First-principles data

## V_O near the Al2O3/Si(001) interface, 0.5 Å into the amorphous Al2O3 from interface 2, the lower (001) face of Si against Al2O3, at a site bonded to 1 Al + 1 Si, Fermi level at the VBM of Si, against O2 molecules
DFT-HSE06 results
remark: one site in one model; includes a wider rearrangement of the stack; not checked against measurements
formation energy (charge +1): 5.86 eV

## amorphous Si3N4 with 4.3 NH2 and 4.3 NH per nm², etch step (*N)2SiF2 + HF(g) + NH3(g) → (*N)SiF3 + *NH + NH3(g) (HF breaking the Si-N back bond, with NH3 as the proton's relay; once the site has reacted with 1 HF), at the Si that starts bonded to F at 1.59, F at 1.60, N at 1.71 and N at 1.73 Å, whose 1.71 Å bond breaks, 1.16 nm² cell
RPBE//r2SCAN+rVV10 results
remark: not checked against measurements; its edge-sharing tetrahedra may be unusually reactive; one patch of a glass that a learned potential made; one site of one small amorphous model; the surface is metastable, as it has a lower form
reaction energy (from the separated reactants to the separated products): -0.49 eV
reaction energy (from the separated reactants to the adsorbed products, before desorption): -0.46 eV

## defect complex of an oxygen vacancy and an added hydrogen atom near the a-SiO2/a-InGaZnO4 heterointerface, in the amorphous SiO2, 1.5 Å away from interface 2
HISS results
remark: one site in one model; not checked against measurements
binding energy (positive if bound) relative to a free H atom (charge +1 before and after): 3.81 eV

## reaction of H3O⁺(aq) with the AlN model cluster Al(OH)2(H2O)-NH2 that hydrolyzes the Al–N bond, explicit solvation by 3 extra waters, 1 molar etchant, hydrolytic mechanism
r2SCAN-D4/SMD//B3LYP-D4 results
remark: this method missed its lab check; the change with temperature is unreliable; the metal has fewer neighbors than in many solids, so may react far more easily than its film; the metal may hold too few waters; ωB97M-V's barriers on metals are below measured ones
log10 of the Eyring rate per bond in s⁻¹ (80 °C, 1 mol/L of etchant): 7.2
log10 of the Eyring rate per bond in s⁻¹ (160 °C, 1 mol/L of etchant): 6.5

## 4H-silicon carbide, vacancy on the silicon sublattice complexed with silicon-site magnesium, on two quasi-cubic Si lattice sites, total spin moment 0 μB in the 0 charge state and 1 μB in the -1 charge state, a metastable rather than ground state in the 0 charge state
HISS results
remark: the same atoms are lower as another defect; may be a broken-symmetry spin state; from an extrapolated curve; such barriers missed their lab check, and real ones can be far lower
classical capture barrier from the configuration-coordinate curves (electron capture at charge 0): 2.34 eV
classical capture barrier from the configuration-coordinate curves (hole capture at charge -1): 0.15 eV

## monoclinic ZrO2(-111) hydroxylated to 4.5 bridged OH groups/nm², O atom (bonded to C and Si, and to Zr of the surface) of intact adsorbed SiMe3(OMe), 0.75 nm⁻² coverage
HSE06 ΔSCF on r2SCAN+rVV10 geometries results
remark: not checked against measurements; a bond of the surface opens
core-level O 1s binding-energy shift (relative to O bonded to C and Si in gaseous SiMe3(OMe)): -0.05 eV

## amorphous In-Ga-Zn oxide (In:Ga:Zn = 2:3:1), O atom (bonded to 1 In, 1 Ga and 2 Zn; 3.04 Å from the defect) at an O vacancy (charge 0; the missing O was bonded to 3 In; nearest metals In at 1.8 Å, In at 2.0 Å, In at 2.5 Å, Zn at 3.4 Å and Ga at 3.5 Å)
DFT-r2SCAN results
remark: such values missed their lab check; a learned potential made the glass; the sign means little, as η is near 1
quadrupole coupling C_Q of ¹⁷O: -1.96 MHz
field-gradient asymmetry η: 0.90

## In–Sb bond oxidation in In(OH)2(H2O)-SbH2 (InSb cluster model) by aqueous Br2, 3 additional explicit water molecules, 1 M etchant, stepwise oxidation
LC-ωPBE-D3(BJ)/SMD//B3LYP-D4 results
remark: this method missed its lab check; includes the metal's uptake of water; the metal may hold too few waters
Gibbs energy of the first intermediate relative to the separated reactants (with the bond whole and no new group other than water on the metal after the oxidant has split, 25 °C): -193.2 kJ/mol
Gibbs energy of the second intermediate relative to the separated reactants (with the bond whole and no new group other than water on the metal after the oxidant has split, 25 °C): -212.7 kJ/mol
Gibbs energy of the third transition state relative to the separated reactants (In-Sb breaks, 25 °C): -182.5 kJ/mol
Gibbs energy of the product complex relative to the separated reactants (25 °C): -290.6 kJ/mol

## dissociation of adsorbed SiI3 into adsorbed SiI2 and I on the Si/Ti-terminated Ti5Si3(0001) surface
r2SCAN+rVV10//rev-vdW-DF2 results
remark: the same calculation in rev-vdW-DF2 missed its lab check; run without spin, with rev-vdW-DF2's change with spin added; the program warned about an electronic state; the barrier may be far too high, as the path may not begin at the reactant's lowest pose; no saddle, as the path falls straight to the products; further bonds break past the saddle
energy of the proposed path's top above the adsorbed reactant: 0.50 eV

## gas-phase abstraction Rh(MeCp)(chd) + Br → Rh(cyclo[C(CH2)CHCHCHCH])(chd) + HBr, chd: 1,3-cyclohexadiene
transition-state theory with Eckart tunneling on r2SCAN-D4//ωB97X-D3(BJ) results
remark: not checked against measurements
log10 of the rate constant in cm³ molecule⁻¹ s⁻¹ (100 °C, high-pressure limit): -9.6
log10 of the rate constant in cm³ molecule⁻¹ s⁻¹ (200 °C, high-pressure limit): -9.6
log10 of the rate constant in cm³ molecule⁻¹ s⁻¹ (300 °C, high-pressure limit): -9.7
log10 of the rate constant in cm³ molecule⁻¹ s⁻¹ (400 °C, high-pressure limit): -10.0

## Cr3Si in Pm-3n, antisite disorder, long-range order parameter 0.75, where 1 is ordered and 0 random, begun with parallel moments, atoms at rest, averaged over directions, two spin channels in parallel
PBEsol + Kubo-Greenwood results
remark: not checked against measurements; spin mixing could raise it
residual resistivity: 99.8 μΩ cm

## c-boron arsenide, interstitial germanium (Ge_i) diffusion, path: the lowest for long-range travel, charge 0
DFT-r2SCAN results
remark: not checked against measurements
migration barrier at a hydrostatic volume change of -1.5%: 1.976 eV
migration barrier at a hydrostatic volume change of +1.5%: 2.060 eV
migration barrier at -2% biaxial strain in the (001) plane in the most favourable orientation: 2.097 eV
migration barrier at +2% biaxial strain in the (001) plane in the most favourable orientation: 2.131 eV
migration barrier at -1% strain under uniaxial stress along [110] in the most favourable orientation: 2.008 eV